Formula, System, Method, Remark, Result
hydrogenated amorphous silicon nitride (SiN:H) with 20% H (modelled as Si44N62H26), "reaction Si-H + CH3OH → Si-OCH3 + H2 of one molecule with one Si-H bond, at the bond with the lowest transition state found", rev-vdW-DF2 on r2SCAN+rVV10 geometries, "barely checked against measurements; the glass is a bond-switching model; probably about 0.2 eV too low, to judge by coupled cluster on molecules", activation barrier (from the molecule's lowest state beside the bond) 1.53 eV
(2×1) Si0.5Ge0.5(100) with one hydrogen atom chemisorbed on each atom of the surface dimers, "etch step (*GeH)(*Si)2Si(OH) + H2O(g) → (*Si)2Si(OH)2 + *GeH2 (H2O breaking the Si-Ge dimer bond), Si site, nearest neighbors before the step: O 1.66 Å, Si 2.35 Å, Si 2.36 Å, Ge 2.47 Å, bond broken: 2.47 Å, cell area: 1.22 nm²", rev-vdW-DF2//r2SCAN+rVV10, r2SCAN+rVV10 missed its lab check on barriers; one random arrangement of the alloy, activation barrier (from the adsorbed state) 1.07 eV; transition-state energy (relative to the separated reactants) 0.66 eV; reverse barrier 1.55 eV
a-Al2O3 with a surface OH coverage of 7.2 per nm², "reaction tBuCOOH → O2CtBu* + H* (by O-H scission; tBuCOOH = pivalic acid), 1.11 nm² surface unit cell", HSE06-D3(BJ)//r2SCAN+rVV10, r2SCAN+rVV10 missed its lab check on barriers; includes a surface proton's move; one patch of a glass that a learned potential made; the slab has a lower form, activation barrier (from the adsorbed state) 0.40 eV
low-cristobalite SiO2(101) with 4.9 single silanol groups per square nanometre, "reaction O-WCl4* + H2O → O-WCl3(OH)* + HCl (co-reactant's ligand exchange; following O-H* + WCl5 → O-WCl4* + HCl; the grafted W is bonded to one O and one OH of the surface), surface cell area 1.63 nm²", r2SCAN+rVV10, this method missed its lab check on barriers; the saddle may be that of another motion, "activation barrier (from the adsorbed state) 1.11 eV; transition-state energy (relative to the separated reactants) -0.24 eV; reverse barrier (from the adsorbed products) 0.00 eV; overall barrier (largest rise from any state to a later one, desorption included) 1.56 eV"